Simulation summary

- InMe3 adsorbed on bare rutile TiO2(110), coverage 0.87 per nm², reacted: split into InC2H6 (on O) and CH3 (on O), 1 In-C bond opened: r²SCAN+rVV10 (remark: not checked against measurements; electrons probably enter the slab's conduction band, so it's sensitive to the cell and method; depends on the slab's thickness; other products may be lower) reactive adsorption energy from the gas (negative if exothermic) -1.52 eV
- aqueous cleavage of the Si-O bond of Si(CH2SiH3)(OH)2-OSiH3 (a cluster model of a low-k film or a silane's monolayer) by F⁻, 3 additional explicit water molecules, 1 M etchant, associative mechanism: ωB97M-V/SMD//B3LYP-D4 (remark: this method missed its lab check) Gibbs energy of the reactant complex relative to the separated reactants (25 °C) 19.7 kJ/mol, Gibbs energy of the first transition state relative to the separated reactants (Si-F forms, 25 °C) 42.7 kJ/mol, Gibbs energy of the intermediate relative to the separated reactants (adduct, 25 °C) 38.5 kJ/mol, Gibbs energy of the second transition state relative to the separated reactants (Si-O breaks, 25 °C) 64.9 kJ/mol, Gibbs energy of the product complex relative to the separated reactants (25 °C) 37.4 kJ/mol
- aluminum (111) surface, bare before adsorption, with 10.9 × 10¹⁴ I atoms/cm² adsorbed, 0.83 nm² surface cell: RPBE//r²SCAN+rVV10 (remark: a rebuilt layer, which a real surface needn't reach; r2SCAN+rVV10 missed its lab check on level shifts) work function 5.22 eV, change in work function from the unmodified surface 1.20 eV
- F/NH-terminated amorphous Si₃N₄ (4.3 F nm⁻², 4.3 NH nm⁻²), reaction RuO4 → RuO4* (in which the surface's N-Si bond parts), 1.16 nm² supercell: r²SCAN+rVV10 (remark: not checked against measurements; its edge-sharing tetrahedra may be unusually reactive; one patch of a glass that a learned potential made; the slab has a lower form) reaction energy (from the separated reactants to the adsorbed products) -0.44 eV
- amorphous phase of In-Ga-Zn-O with 4:1:1 cation stoichiometry, O atom (neighbours Ga at 1.88 Å (which has 4 O), In at 2.10 Å (5 O), In at 2.11 Å (4 O); 2.62 Å from the defect) at an O vacancy (charge 0; the missing O was bonded to 4 In; nearest metals In at 1.7 Å, In at 1.9 Å, In at 2.4 Å, In at 2.7 Å and In at 3.5 Å): r²SCAN with half a core hole (remark: such values missed their lab check; a learned potential made the glass) shift of the onset of the O K-edge absorption (relative to the same atom without the defect) -0.50 eV, shift of the centroid of the O K-edge absorption (relative to the same atom without the defect) -0.47 eV
- single Mo adatom on Ru-substituted Cu(111) (Ru in 1/4 of the top layer): RPBE (remark: the same calculation in r2SCAN+rVV10 missed its lab check on metal adatoms; the adatom is metastable, as it's lower once it enters or rearranges the surface; the slab's magnetism may be an artefact; the added element's arrangement is assumed) adsorption energy from the free atom (negative if bound) -3.583 eV
- gas-phase oxidative addition CuCp + NH3 → CuH(NH2)Cp: transition-state theory with Eckart tunneling on ωB97M-V//ωB97X-D3(BJ) (remark: this method missed its lab check on rates; needs a change of spin, so may be far slower; may be far slower at low pressure; the pair may be trapped as a complex; a path in another spin may be far faster) log10 of the rate constant in cm³ molecule⁻¹ s⁻¹ (100 °C, triplet path, high-pressure limit) -44.8, log10 of the rate constant in cm³ molecule⁻¹ s⁻¹ (200 °C, triplet path, high-pressure limit) -37.8, log10 of the rate constant in cm³ molecule⁻¹ s⁻¹ (300 °C, triplet path, high-pressure limit) -33.2, log10 of the rate constant in cm³ molecule⁻¹ s⁻¹ (400 °C, triplet path, high-pressure limit) -29.9
- adsorbed AlCl₃ on hydroxylated alpha-Al₂O₃(0001), 15.3 bridging OH/nm², molecularly adsorbed at 0.73 per nm²: HSE06-D3//r²SCAN+rVV10 (remark: not checked against measurements) adsorption energy (against half a free Al2Cl6 molecule) -2.01 eV
- bare Pnma-NiSi(010) (shortest cell edge along b), surface Ni atom (bonded to H and 4 Si, and to B of the adsorbate; 0.3 Å above the adsorbate-free surface's top heavy atom; one of 2 alike) beside intact adsorbed B2H6, surface coverage 0.89 nm⁻²: RPBE ΔSCF on r²SCAN+rVV10 geometries (remark: its lab check passed, but had no case like this; the thin slab distorts; the surface is metastable, as it has a lower form; at best metastable, as a reacted form is lower; a bond of the surface opens) core-level Ni 2p3/2 binding-energy shift (relative to the substrate's own line) -0.71 eV
- TiCl₄ on Si-terminated C54 TiSi₂(111) with 8.8 preadsorbed Si atoms per nm², surface cell area 1.36 nm²: rev-vdW-DF2 shortest bond from adsorbate Ti to surface Si 2.87 Å, longest Ti-Cl bond length within the adsorbate 2.23 Å
- decomposition of surface-bound CCN to surface-bound C2 and nitrogen adatom on Ru(0001): RPBE//rev-vdW-DF2 (remark: not checked against measurements) reaction energy (each species adsorbed separately) -0.44 eV
- BaSnZn (P6₃/mmc, no. 194), after r2SCAN structural relaxation: PBEsol ballistic conductance per area (across the (0001) plane) 0.0657 ×10¹⁵ S/m², ballistic conductance per area (across the (10-10) plane) 0.124 ×10¹⁵ S/m², ballistic conductance per area (across the (11-20) plane) 0.125 ×10¹⁵ S/m², ballistic conductance per area (across the (10-11) plane) 0.119 ×10¹⁵ S/m²
- AsH3 adsorbed on bare β-Ga2O3(010), coverage 0.73 per nm², intact: rev-vdW-DF2//r²SCAN+rVV10 (remark: not checked against measurements; the surface is metastable, as it has a lower form; at best metastable, as a reacted form is lower in r2SCAN+rVV10) adsorption energy (negative if bound) -0.87 eV
- amorphous indium gallium zinc oxide (In:Ga:Zn = 2:3:1 in atomic ratio) with interstitial hydrogen, average over sites: HSE06 (remark: a learned potential made the glass; not checked against measurements; only 13 of 32 sites gave a value; in r2SCAN it would probably ionise first at some sites; a larger cell would probably lower r2SCAN's barrier at some sites) lowest single-hop barrier (charge -1, from H on metal to a hydroxyl) 1.15 eV
- gaseous CF3CF=CH2, name: 2,3,3,3-tetrafluoropropene: CCSD(T)//ωB97X-D3(BJ) (remark: the ion is at best metastable) adiabatic electron affinity -0.49 eV
- gaseous Ir(SiH3)(CO)4, name: tetracarbonyl(silyl)iridium: ωB97X-D3(BJ) Hirshfeld charge on the Ir atom -0.03 e, Hirshfeld charge on the silyl ligand -0.08 e, least positive Hirshfeld charge on one carbonyl ligand 0.02 e, most positive Hirshfeld charge on one carbonyl ligand 0.06 e
- CH₃C(O)NCH/Co(0001) adsorption system: rev-vdW-DF2 C-O bond length within the adsorbate 1.25 Å
- F2 adsorbed on fluorinated monoclinic HfO2(-111), with 18.3 F per nm², coverage 0.76 per nm², intact: ωB97M-V//r²SCAN+rVV10 (remark: not checked against measurements; the surface is metastable, as it has a lower form; at best metastable, as a reacted form is lower in r2SCAN+rVV10) adsorption energy (negative if bound) -0.18 eV
- clean TiN(100), W(CO)6 adsorbed on a full inhibitor layer of butanethiol (bound by BuSH → C4H9S* + ½ H2; 5.6 per nm²), less one molecule per cell,, 1.78 nm² supercell: rev-vdW-DF2//r²SCAN+rVV10 (remark: not checked against measurements; a structure isn't fully relaxed; the reference layer relaxed to a lower form) molecular adsorption energy (negative if bound) -0.39 eV
- OH-terminated amorphous Ta₂O₅ (4.7 OH nm⁻²), reaction O-H* + Ru(EtCp)2 → O-Ru(EtCp)* + EtCpH (Ru(EtCp)2 = bis(ethylcyclopentadienyl)ruthenium) at a full inhibitor layer of butylphosphonic acid (bound by BuPO3H2 + OH* → PC4H10O3* + H2O; 4.7 per nm²), less one molecule per cell,, 1.27 nm² supercell: optB88-vdW//r²SCAN+rVV10 (remark: not checked against measurements; one patch of a glass that a learned potential made; the reference layer relaxed to a lower form; the separated products may be too high; the slab has a lower form) reaction energy (from the separated reactants to the separated products) 1.60 eV
- molybdenum disilicide (I4/mmm, no. 139), oxygen atoms inserted at random interstitial positions, defect-to-lattice-site ratio 12.2:100: PBEsol (remark: a cell changed shape, which a film might not allow; not fully relaxed) density of states at the Fermi level 0.17 states/(eV atom)
- trigonal yttrium oxyfluoride, substitutional B on the F site: DD-RSH-CAM (remark: the host's gap may be too wide) transition level above valence band (+4/+2) 5.56 eV, transition level below conduction band (+4/+2) 2.97 eV, transition level above valence band (0/-2) 6.42 eV, transition level below conduction band (0/-2) 2.10 eV
- gaseous In(NMe3)⁻, triplet, anion of: (trimethylamine)indium: ωB97X-D3(BJ) (remark: more diffuse functions might bind the anion more; the ion is at best metastable) In-N distance 2.747 Å
- metathesis reaction WOCl₄ + AlI₃ → WOCl₃I + AlClI₂ in the gas phase: PW6B95-D3(BJ) on a saddle from the learned potential OrbMol-v2 (remark: not checked against measurements; DFT didn't confirm this saddle) transition-state electronic energy relative to the separated reactants (singlet path) -22.0 kJ/mol